DFT results

At the r2SCAN level, the (001) surface of PrCo2B2C [I4/mmm] (ending in PrC over B) shows a work function Φ of 2.51 eV.

At the r2SCAN level, ScCu2(101) surface [No. 139] (top layer Cu, then Cu) shows a work function Φ of 4.15 eV.